Calculated properties

* tetragonal MgNb2Ir3 (P4/mmm, tetragonal): HSE06 hybrid DFT DOS within ~0.4 eV of EF 0.605 states/eV per atom